Calculated properties

## α-phase Al2O3(0001) surface after hydroxylation, with an areal density of bridging OH of 15.3 nm⁻², reaction O-AlMe(OiPr)* + H2O2 → O-Al(OMe)(OiPr)* + H2O (oxidant's insertion; following O-H* + AlMe2(OiPr) → O-AlMe(OiPr)* + CH4; the grafted Al is bonded to one O and one OH of the surface), periodic surface cell, 1.37 nm²
r²SCAN+rVV10 results
Al-O distance at the transition state (a bond that the reaction forms): 1.92 Å
C-O distance at the transition state (a bond that the reaction forms): 2.32 Å
H-O distance at the transition state (a bond that the reaction forms): 2.03 Å
Al-C distance at the transition state (a bond that the reaction breaks): 2.15 Å
O-O distance at the transition state (a bond that the reaction breaks): 1.77 Å
O-H distance at the transition state (a bond that the reaction breaks): 0.96 Å